{"compound": "substrate-free ZrO2 film 5 cation layers thick, cut parallel to the (101) plane of the tetragonal P42/nmc crystal", "system": "orientation given for a 3.6 × 3.6 × 5.2 Å bulk cell, each surface carrying 2 adsorbed H2O per 45 Å²", "method": "r2SCAN+rVV10", "remark": "not checked against measurements", "surface stress along the cell's 7.19 Å edge (positive if tensile) [N/m]": 2.85, "surface stress perpendicular to the cell's 7.19 Å edge (positive if tensile) [N/m]": 3.38, "magnitude of the shear surface stress along the cell's 7.19 Å edge [N/m]": 0.01}